H-terminated Ge(100)-(2×1) (one H per dimer atom), Cl atom (in Cl2MoO2; bonded to Mo; one of 2 alike) of reacted MoO2Cl2 (inserted into a surface Ge-Ge bond), at a coverage of 0.78/nm² by r²SCAN on r²SCAN+rVV10 geometries (remark: other products may be lower; less sure, as electrons probably drifted into a level that the hole pulls down) => q_Bader(Cl) with the core hole (hole charge included) 0.06 e, gain in QTAIM electron population of the adsorbate due to the core hole (exaggerates the charge transfer) 0.34
OH-terminated α-cristobalite SiO2(101) with 4.9 single Si-OH groups per nm², band of the antisymmetric N-H stretch of NH2 bonded to Hf (one mode per cell) at the reacting site after the step O-HfBr3* + NH3 → O-HfBr2(NH2)* + HBr (earlier: HfBr4 binds at O-H and loses Br as HBr), cell area 1.6 nm² by DFT (PBEsol) (remark: such values missed their lab check in r2SCAN+rVV10; another conformer than in r2SCAN+rVV10; the product may have lower forms) => harmonic vibrational wavenumber ν̃ 3478 1/cm
cubic diamond (carbon), Co_C, defect conc. 1E20/cm3, q = -2, 3 unpaired e⁻, excl. free-carrier scattering by HSE06 (partly with r²SCAN force constants) + T-matrix and Boltzmann transport (remark: the same calculation in r2SCAN missed its lab check on dopants that give free carriers; leaves out scattering by the defect's spin or reorientation; from a small supercell, whose images affect the defect strongly) => phonon thermal conductivity at room temperature with the defect's mass mismatch but unchanged force constants 729 W/mK, phonon thermal conductivity at room temperature with defect-induced force-constant changes but no mass difference 1020 W/mK
zinc-blende Si0.5Ge0.5, Y_Si, an ordered alloy, charge 0, spin 1/2, about Cs symmetry, nucleus: Si with 4 Ge at 2.38 to 2.41 Å, 5.28 Å from the atom with the most spin, mean of 2 alike by HSE06 hybrid DFT (remark: sensitive to the k-mesh; the isotropic part lacks core polarization) => ²⁹Si principal hyperfine coupling constant (smallest in magnitude) -4.23 MHz, intermediate-magnitude principal value of the ²⁹Si hyperfine tensor -4.52 MHz, largest-magnitude principal value of the ²⁹Si hyperfine tensor -5.94 MHz
amorphous oxide with a metal composition of In:Ga:Zn = 10:1:1, O atom (neighbours In at 2.08 Å (which has 5 O), In at 2.18 Å (5 O), In at 2.27 Å (4 O), In at 2.35 Å (5 O); 2.91 Å from the defect) at an O vacancy holding two H (charge 0; as two H on metals; the missing O was bonded to 2 In and 1 Ga; nearest metals In at 1.8 Å, In at 2.1 Å, Ga at 2.9 Å, In at 3.2 Å and In at 3.5 Å) by r2SCAN meta-GGA (remark: such values missed their lab check; a learned potential made the glass) => C_Q (e²qQ/h) of ¹⁷O 2.30 MHz, quadrupole asymmetry parameter η 0.61
the aqueous cleavage of the Sn-O bond of Sn(OH)3-OZn(OH)(H2O)2 (a cluster model of an oxide of In, Ga, Zn or Sn, such as IGZO or ITO) by water, 3 further explicit waters, in pure water, hydrolysis by ωB97M-V/SMD//B3LYP-D4 (remark: this method missed its lab check; includes the metal's uptake of water; the metal may hold too few waters; forms with a further bridge, which can be much lower, were left out) => free energy of the product complex with respect to the isolated reactants at 25 °C -72.8 kJ mol⁻¹
zinc(II) selenide, Sn_Zn, total magnetic moment 0 μB for q = +2 and 1 μB for q = +1 by HISS => generalized coordinate change ΔQ, charge states +2/+1 3.09 amu^½ Å, maximum ionic displacement between the +2 and +1 charge states 0.14 Å
tetragonal copper dialuminide (I4/mcm), Ti_Al + N_i defect complex, θ-phase, 96 lattice sites per supercell, pair distance 1.92 Å, sharing 1 host neighbour, N sitting next to 3 Al atoms by r2SCAN meta-GGA => nearest N–Al separation 1.88 Å
dissociation CH3CH2OH* → CH3CH2O* + H* on the Mo(110) surface precovered with 1.1 toluene molecules per nm², surface cell area 1.75 nm² by RPBE//rev-vdW-DF2 (remark: the clean surface's cell may differ in width) => ΔE_TS relative to the clean surface (gas-phase reference for both) 0.10 eV
orthorhombic zirconium disilicide (Cmcm), Ca diffusing by the vacancy mechanism, on Si's site, paired with a Si vacancy, axes c < a < b by optB86b-vdW on r²SCAN geometries (remark: not checked against measurements; activation energies built on it missed their lab check) => migration barrier E_m (∥ [100]) 1.67 eV, upper bound on the migration barrier within the (010) plane 1.72 eV, upper limit on the migration energy for diffusion in all three dimensions 2.71 eV, energy of the highest solute–vacancy exchange transition state above the lowest-energy solute–vacancy pair 1.67 eV
amorphous TiSi2O6 network, one CH4 molecule, at one cell's bottleneck, in a ring of 2 Ti, 5 Si and 7 O atoms, centred 1.8 Å from the nearest atom of the undisturbed glass, closest contact H to O 1.99 Å, at the transition state by r²SCAN+rVV10 (remark: a learned potential made the glass; bonds of the glass change; a lower path may be missing) => 7th highest harmonic eigenfrequency of the guest with the glass immobilised 1390 1/cm, 8th highest harmonic eigenfrequency of the guest with the glass immobilised 1340 1/cm, 9th highest harmonic eigenfrequency of the guest with the glass immobilised 1250 1/cm, 10th highest harmonic eigenfrequency of the guest with the glass immobilised 600 1/cm, 11th highest harmonic eigenfrequency of the guest with the glass immobilised 510 1/cm, 12th highest harmonic eigenfrequency of the guest with the glass immobilised 370 1/cm
ordered Hf0.5Zr0.5O2 (P-1), Re_Zr, ordered phase of the alloy by DD-RSH-CAM (remark: spin-orbit coupling matters here, and is left out; less sure for a partly filled d or f shell; a charge may not be stable) => (0/-1) level relative to the valence band maximum 5.52 eV, (0/-1) level's depth below the conduction band minimum 1.01 eV, (-1/-2) level relative to the valence band maximum 5.67 eV, (-1/-2) level's depth below the conduction band minimum 0.85 eV
cubic niobium metal (Im-3m), sheared along [001] on (110), cell otherwise free to relax by RPBE (remark: the same calculation in r2SCAN missed its lab check; in r2SCAN an instability sets in before the peak) => theoretical strength in shear τ_th (first local maximum of the Cauchy stress) 15.2 GPa
Al(C2H5)Cl2* → Al(C2H5)Cl* + Cl* on the Al-terminated Ni2Al3(10-11) surface by harmonic transition-state theory on rev-vdW-DF2 (remark: this method missed its lab check on barriers) => log10 of the forward rate constant in s⁻¹ at 200 °C 9.2, log10 of the forward rate constant in s⁻¹ at 300 °C 9.9, log10 of the forward rate constant in s⁻¹ at 400 °C 10.4, log₁₀(k_−1/s⁻¹), reverse step, per site with θ = 1 for each reacting adsorbate, T = 300 °C 10.9, log10 of the reactive sticking coefficient at 300 °C 0.0
the aqueous cleavage of the Cd-Se bond of Cd(OH)(H2O)2-SeH (a cluster model of CdSe) by HCl, 3 further explicit waters, etchant at 1 mol/L, its parts already together, a path on which the metal first binds the new group by ωB97M-V/SMD//B3LYP-D4 (remark: this method missed its lab check; the metal has fewer neighbors than in many solids, so may react far more easily than its film; the metal may hold too few waters; ωB97M-V's barriers on metals are below measured ones) => gas-phase electronic contribution to the activation free energy at 25 °C 109.0 kJ mol⁻¹, implicit solvation contribution to the free energy barrier at 25 °C -53.0 kJ mol⁻¹, zero-point energy contribution to the Gibbs free energy of activation at 25 °C -5.7 kJ mol⁻¹, thermal enthalpy contribution to the Gibbs free energy of activation at 25 °C 1.0 kJ mol⁻¹, −TΔS contribution to ΔG‡ at 25 °C -3.5 kJ mol⁻¹
amorphous In-Ga mixed oxide with a molar In-to-Ga ratio of 1:1, O atom (bonded to 2 In and 1 Ga; 3.30 Å from the defect) at an O vacancy with one H 3.2 Å away (charge -1; as H on metal; the missing O was bonded to 1 In and 2 Ga; the metals nearest to the vacant site are In at 1.7 Å, Ga at 1.7 Å, Ga at 2.2 Å, Ga at 2.6 Å and Ga at 3.5 Å) by r2SCAN meta-GGA (remark: not checked against measurements; a learned potential made the glass; metals trap two of the electrons, and in HSE06 such forms are almost never as stable as charge +1; includes a lasting rearrangement of the glass; without the cell's charged background, about 0.2 eV higher per unit of positive charge; with the core hole its sign may differ) => O 1s binding energy shift in the initial-state approximation, relative to the O mean in the pristine film -0.40 eV, initial-state O 1s core-level binding energy shift relative to the same atom in the defect-free structure 0.01 eV
amorphous oxide with a metal composition of In:Ga:Zn = 3:1:1, O atom (bonded to 1 In, 1 Ga and 1 Zn at 1.82 to 2.11 Å), sample 7, generated by quenching, no defect introduced by LAK on r²SCAN geometries (remark: such values missed their lab check; a learned potential made the glass) => C_Q (e²qQ/h) of ¹⁷O 4.80 MHz
(111) surface of silicon with every outermost atom terminated by a single bromine atom, etch step (*Si)3SiBr + H2O(g) → (*Si)3Si(OH) + HBr(g) (H2O replacing Br), 1.15 nm² surface cell by r²SCAN+rVV10 (remark: its k-points omit Γ, so the gap may be too wide) => vacuum-aligned HOMO level of the starting slab -5.68 eV, lowest unoccupied level of the slab relative to the vacuum level before reaction -4.40 eV, E_HOMO − E_vac of the slab (after the step, any gaseous product desorbed) -5.65 eV
interstitial-type H defect near the boundary of non-crystalline Al2O3 on non-crystalline Si3N4, on the a-Si3N4 side, 3.8 Å from interface 2, bonds: 1 N at charge +1, 1 Si at charge -1 by HSE06 hybrid DFT (remark: one site in one model; its depth differs with its charge) => total spin magnetic moment (q = -1) 0.00 μB, closest-neighbor bond length of the H atom, to Si, charge state -1 1.466 Å, Q(H) from IAO analysis, charge state -1 -0.14 e
amorphous Si4O5N2 network, reaction Si-N + HBr → Si-Br + H-N of one molecule with one Si-N bond, average of 3 typical bonds by rev-vdW-DF2 on r²SCAN+rVV10 geometries (remark: the same calculation in r2SCAN+rVV10 missed its lab check on reaction energies; a learned potential made the glass; many such bonds gave no path; at some sites the attacked bond doesn't fully break) => Δ_rE relative to the infinitely separated molecule and glass, negative if exoergic 1.31 eV
Pt(110)/m-HfO2(001) (P21/c)/Pt(110) capacitor under short-circuit boundary conditions, 8 cation planes thick, clamped to the polar phase's lattice, twofold axis a along the polar phase's long axis, fcc Pt strained to fit the film, abrupt single-domain model, at the narrower of its two interfaces by r²SCAN+rVV10 (remark: not checked against measurements; the electrode is strained by up to 6.2%; an electrode reconstructed) => area-normalised count of contacts from film oxygen to electrode platinum 7.6 per nm², length of the shortest contact between oxygen in the film and platinum in the electrode 2.06 Å, mean contact distance d(O_film–Pt_electrode) 2.13 Å, area-normalised count of contacts from film hafnium to electrode platinum 19.1 per nm², length of the shortest contact between hafnium in the film and platinum in the electrode 2.66 Å, mean contact distance d(Hf_film–Pt_electrode) 3.19 Å
free-standing HfO2 slab (parent phase: monoclinic P21/c, orientation: (111), cation layers: 6), bare, defects per 49 Å²: 2 La on Hf and 1 V_O, dopant position: middle layers by one-shot HSE06 on r²SCAN+rVV10 orbitals and geometries (remark: not checked against measurements; the k-mesh can miss a band edge) => ionization energy of the surface with the higher vacuum level 7.94 eV, ionization energy of the surface with the lower vacuum level 7.83 eV, electron affinity E_ea of the termination with the higher vacuum energy 2.26 eV, electron affinity χ at the face with the lower vacuum level 2.15 eV, calculated VBM–CBM gap (counting any surface states) 5.68 eV
short-circuited Mo(110)/wurtzite Al0.67Sc0.33N(0001)/Mo(110) capacitor, 8 cation planes thick, ordered alloy with zigzag chains of the rarer cation, bcc Mo strained to fit the film, abrupt single-domain model, with Al in place of the metal of the electrode's first plane at its top interface, polarized toward the top interface, at the interface that the polarization points toward by r²SCAN+rVV10 (remark: not checked against measurements; an electrode reconstructed) => interfacial separation (outermost film cations to first electrode plane) 2.72 Å, buckling of the first electrode layer 0.12 Å, net Bader charge on the half of the electrode adjacent to the interface -3.15 e/nm², mean Bader charge q_Bader of the film's outermost N -2.23 e, signed distance from the film's outermost cation plane to its outermost nitrogen atom (outward positive) -0.54 Å
a free-standing (001) film of 6 cation layers cut from θ (C2/m) Al2O3, indexed on a 11.8 × 2.9 × 5.6 Å cell, at -2% biaxial strain, bare by HSE06 on r²SCAN+rVV10 geometries (remark: not checked against measurements; the k-mesh can miss a band edge) => electron affinity E_vac − E_C (bulk E_C, avg. of both faces) 4.35 eV
hexagonal ruthenium metal (P63/mmc), Mn impurity on the (0001) surface, non-reconstructed (01-19) stepped surface, terraces of average width 10.5 Å bounded alternately by A and B steps, for the densely packed B step with triangular microfacets, Mn line density 1/(8.1 Å) along the step by RPBE on rescaled PBEsol geometries (remark: the same calculation in r2SCAN+rVV10 missed its lab check; a single point with large forces left, so relaxing it would change the energy) => energy gain on moving from the preferred terrace site to the preferred step site (positive if more stable at the step) 0.12 eV, change in step energy per unit length on moving Mn from the terrace to the step -15 meV/Å, dilute-limit Boltzmann estimate of log10(best step site occupancy/best terrace site occupancy) at 25 °C 2.1, dilute-limit Boltzmann estimate of log10(best step site occupancy/best terrace site occupancy) at 200 °C 1.3, dilute-limit Boltzmann estimate of log10(best step site occupancy/best terrace site occupancy) at 400 °C 0.9
CH3CH(CH2)NC(CH2)NCH(CH3)CH3 on a NiSi(010) surface terminated by both Ni and Si atoms (indexed with b < a < c) by rev-vdW-DF2 (remark: the surface itself rearranges) => shortest C–Ni bond length between adsorbate and surface 2.20 Å, shortest N–Si bond length between adsorbate and surface 1.78 Å, shortest C–Si bond length between adsorbate and surface 1.91 Å, longest carbon-carbon bond length in the adsorbate 1.54 Å, maximum C–N bond distance in the adsorbate 1.49 Å
the second transition state in the aqueous oxidation of the Si-Si bond of SiH2(OH)-SiH3 (a cluster model of silicon) by peracetic acid with HF, 3 further explicit waters, etchant at 1 mol/L, its parts already together, multistep oxidation; at this point: Si-O forms, Si-Si breaks, O-O breaks and 3 H transfers by ωB97M-V/SMD//B3LYP-D4 => Wiberg bond order between the central Si and the leaving Si 0.79, IAO charge on the central Si atom 0.99 e, IAO atomic charge on the departing Si atom 0.31 e
InAs (F-43m) with a substitutional tin concentration of 1.1×10²¹ cm⁻³ (6.25% of the arsenic sublattice), neutral dopants in a periodic supercell, lattice constants fixed at the undoped r2SCAN+rVV10 values, without SOC by LAK on r²SCAN geometries (remark: the same calculation in HSE06 missed its lab check) => calculated dopant-induced band-gap change ΔE_g between host-derived band edges -0.143 eV
cubic scandium(III) oxide (Ia-3), Vac_Sc-mediated In_Sc diffusion, path: the lowest for long-range travel, charge -3 by HSE06 hybrid DFT (remark: not checked against measurements) => migration barrier 2.50 eV
monoclinic YAl3N4 (Cm), Re_Y, ordered phase of the alloy by DD-RSH-CAM (remark: spin-orbit coupling matters here, and is left out; less sure for a partly filled d or f shell; a charge may not be stable) => (0/-2) level relative to the valence band maximum 3.97 eV, (0/-2) level's depth below the conduction band minimum 0.29 eV
amorphous In-Zn mixed oxide with a molar In-to-Zn ratio of 1:2, O atom (bonded to 2 In and 2 Zn at 2.01 to 2.19 Å), sample 7, generated by quenching, no defect introduced by r²SCAN with semicore states (remark: such values missed their lab check; a learned potential made the glass; the sign means little, as η is near 1) => C_Q (e²qQ/h) of ¹⁷O -3.22 MHz
CdTe (F-43m) with In on 6.25% of the Cd sites (9.0×10²⁰ cm⁻³), periodic array of neutral dopants, at the undoped r2SCAN+rVV10 lattice, no spin-orbit coupling by r2SCAN meta-GGA (remark: not checked against measurements; its carriers are neither clearly free nor bound) => calculated dopant-induced band-gap change ΔE_g between host-derived band edges -0.177 eV